Calculated properties

Compound, Space group, Case, Functional, Remark, Result, lab value
famatinite Cu3SbS4, -, +0.8% biaxial strain parallel to (100), PET-MAD-S 1.6 (machine-learned potential), -, strain energy 0.576 meV per atom; average in-plane stress (σxx + σyy)/2 (tensile > 0) 0.607 GPa, -
orthorhombic Sr2Ca2AsS2Cl, Imm2, -, r2SCAN+D3(BJ)-ATM, -, mean high-frequency relative permittivity 5.031; isotropically averaged refractive index n(λ → ∞) 2.243, -
monoclinic GeCSi6, Pm, -, PBEsol, -, atomic volume 17.5 Å3/atom, -
tetragonal LaAgIn3, I4mm, -, PBEsol, -, electrical resistivity at 300 K 25.6 μΩ·cm, -
monoclinic BiIn2SbTe6, Pm, +1.5% biaxial strain parallel to (001), rVV10, without LO-TO splitting, highest optical phonon frequency at Γ 138 cm⁻¹, -
monoclinic Sn4AsI5, C2/m, -, DSH, -, theoretical Eg 0.67 eV, -
monoclinic NaSr2AcTe2Se2, P2/m, -, MACE-MPA-0 (machine-learned potential), -, transverse sound velocity vt of the polycrystalline aggregate 2.043 km/s; Debye temperature from elastic wave velocities 208.1 K, -
monoclinic AlInPSb, Cm, -, r2SCAN+SOC, -, directionally averaged hole effective mass (harmonic mean) 0.180 m_0; mixing enthalpy with respect to Cm Al2PSb and Cm In2PSb -3.920 meV per atom, -
rhombohedral Cd2Be3S3Se2, R3m, -, r²SCAN, -, directionally averaged hole effective mass (harmonic mean) 0.508 m_0, -
triclinic In2SnS5, P1, -, PET-MAD-S 1.6 (machine-learned potential), -, formation energy -0.56 eV per atom, -
monoclinic Sc3Se2P2, C2/m, -, N12, -, atomic volume 20.6 Å3/atom, -
tetragonal YSc2InN, P4/mmm, -, r²SCAN, -, atomic volume 19.3 Å3/atom, -
α-PbO2, Pbcn, +1% uniaxial strain along [100], HSE12+SOC, -, theoretical smallest direct gap 0.830 eV; strain energy 0.446 meV per atom; longitudinal stress in uniaxial tension (+) or compression (−) 1.070 GPa, -
tetragonal La2PtAu, P4/mmm, -, HSE06, -, VRH shear modulus G 18.40 GPa; VRH-averaged elastic modulus E 51.20 GPa; elastic constant C11 120.6 GPa; elastic constant C12 58.30 GPa; elastic constant C13 59.98 GPa; elastic constant C33 108.7 GPa, -
tetragonal Rb2NaIrCl6, I4/m, -, LDA, -, frequency of the lowest Γ-point optical mode (negative values denote imaginary frequencies) 51.70 cm⁻¹, -
orthorhombic W5Pt, Cmmm, -, EAM (force field), doubtful: it relaxed to a cell whose proportions differ from the given one's by over 8%, frequency of the lowest Γ-point optical mode (negative values denote imaginary frequencies) 87.76 cm⁻¹, -
Mn9Co2Pt, P-3m1, -, HISS, -, electronic density of states near the Fermi level (within about 0.4 eV) 0.568 states/eV per atom, -
monoclinic Y2Si3N6, C2/m, -, r²SCAN, -, mass density 4.186 g/cc; average nearest-neighbor distance 1.835 Å; unit-cell edge length a 13.98 Å; cell parameter along the b axis 3.116 Å; lattice constant c 6.363 Å; lattice parameter β (conventional cell) 97.87 °, -
LaAgTe, P4/nmm, +1.5% uniaxial strain along [100], r²SCAN, -, lattice constant c 8.928 Å; mass density 6.948 g/cc; average nearest-neighbor distance 3.224 Å; minimum first-shell distance around La 3.253 Å; first-shell La bond distance (max.) 3.338 Å; average strain perpendicular to the loading direction -0.576 %, -
tetragonal EuAgSF, P4/nmm, -, PBEsol+U, -, theoretical Eg 0.25 eV, -
orthorhombic CuSiS3, Pmma, -, r2SCAN+D3(BJ), -, B0 34 GPa, -
hcp Cu, P63/mmc, -, r²SCAN, -, elastic constant C33 287.6 GPa; elastic constant C44 46.78 GPa; transverse sound velocity vt of the polycrystalline aggregate 2.483 km/s; Debye temperature from elastic wave velocities 368.0 K, "Cu (Fm-3m): transverse speed of sound = 2.325 km/s (298 K, annealed); Cu (fcc, Fm-3m): Debye temperature = 320 K (298 K, calorimetric)"
trigonal B3As2Bi, P3m1, -, PBEsol, -, formation energy 0.36 eV per atom, -
monoclinic NbRh, P2/m, -, PBEsol, -, frequency of the lowest Γ-point optical mode (negative values denote imaginary frequencies) 82.88 cm⁻¹, -